| Formula | Theory | Remark | Result | measured |
|---|---|---|---|---|
| rhombohedral GeSb₂Te₄(0001) on a rhombohedral ScCl₃(0001) substrate | r2SCAN+rVV10 with HSE06 band edges | - | hole barrier from GeSb₂Te₄ into ScCl₃ 4.33 eV | - |
| cubic AlAs(110) on a tetragonal ZnSiAs₂(110) substrate, lattice match 2 | r2SCAN+rVV10 with dielectric-dependent hybrid r2SCAN band edges | not checked against measurements | hole barrier from AlAs into ZnSiAs₂ -0.48 eV; electron barrier from ZnSiAs₂ into AlAs -0.01 eV | - |
| tetragonal CdSnP₂(101) on a tetragonal AgInS₂(101) substrate, lattice match 2 | r2SCAN+rVV10 | this method missed its lab check | hole barrier from CdSnP₂ into AgInS₂ 0.26 eV; electron barrier from AgInS₂ into CdSnP₂ 0.31 eV | - |
| tetragonal CdZnTe₂(112) [zincblende (110)] on a cubic RbI(110) substrate | r2SCAN+rVV10 with HSE06 band edges | - | hole barrier from CdZnTe₂ into RbI 1.26 eV; electron barrier from RbI into CdZnTe₂ -1.82 eV | - |
| tetragonal Cu₂S(101) on a cubic SrTiO₃(100) substrate | r2SCAN+rVV10 with HSE06 band edges | - | hole barrier from Cu₂S into SrTiO₃ 1.00 eV; electron barrier from SrTiO₃ into Cu₂S -1.02 eV | - |
| orthorhombic Sr₃P₄(010) on an orthorhombic GeS(100) substrate | r2SCAN+rVV10 with HSE06 band edges | - | hole barrier from Sr₃P₄ into GeS 0.03 eV; electron barrier from GeS into Sr₃P₄ -0.16 eV | - |
| tetragonal BaTiO₃(100) on a cubic Ge(100) substrate | r2SCAN+rVV10 | this method missed its lab check | hole barrier from BaTiO₃ into Ge -2.47 eV; electron barrier from Ge into BaTiO₃ -0.61 eV | the interface of Ge with BaTiO3: conduction band offset = 0.1 eV (in size, approximate; epitaxial a-axis film on Ge with half-monolayer Sr template) |
| P-4m2 HgCdTe2(100) [zincblende (110)] on R3m BaTiO3(11-20) | r2SCAN+rVV10 with HSE06 band edges | - | hole barrier from HgCdTe₂ into BaTiO₃ 2.74 eV; electron barrier from BaTiO₃ into HgCdTe₂ -0.50 eV | - |
| rhombohedral CaCN₂(011̄2) on a cubic PbTe(110) substrate | r2SCAN+rVV10 with HSE06 band edges | - | hole barrier from CaCN₂ into PbTe -1.23 eV | - |
| tetragonal InGaP₂(100) [zincblende (110)] on a cubic ZnSe(110) substrate | r2SCAN+rVV10 with dielectric-dependent hybrid r2SCAN band edges | not checked against measurements | hole barrier from InGaP₂ into ZnSe 0.77 eV; electron barrier from ZnSe into InGaP₂ -0.08 eV | - |
| zinc-blende ZnTe(100) on a tetragonal CdSnP₂(100) substrate, lattice match 3 | r2SCAN+rVV10 with dielectric-dependent hybrid r2SCAN band edges | not checked against measurements | hole barrier from ZnTe into CdSnP₂ 0.39 eV; electron barrier from CdSnP₂ into ZnTe 1.40 eV | - |
| tetragonal HfO₂(100) on a triclinic In₄Sn₃O₁₂(001) substrate | r2SCAN+rVV10 with HSE06 band edges | - | hole barrier from HfO₂ into In₄Sn₃O₁₂ 0.72 eV; electron barrier from In₄Sn₃O₁₂ into HfO₂ 4.24 eV | - |